Simulation summary

r²SCAN on HSE06 geometries predicts that the hafnium-scandium pair (Hf_Al–Sc_Al) in AlN (aluminum nitride) (charge 0, spin 1/2, about C1 symmetry, nucleus: Sc with 4 N at 2.05 to 2.11 Å, part of the defect and with the most spin) (remark: transition-metal guests' couplings missed their lab check; the orbital term is left out, and may be large) has an a_iso(⁴⁵Sc) of 46.3 MHz and a (A∥ − a_iso)/2 for the ⁴⁵Sc nucleus of 31.1 MHz.